DFT results

| Compound | Functional | Remark | Segregation energy from its most stable site in bulk Ir (negative if bound) [eV] |
|---|---|---|---|
| grain-boundary diffusion of Cl along the Σ11 (113)[1-10] symmetric tilt boundary of fcc Ir | RPBE | the same calculation in r2SCAN missed its lab check | -1.02 |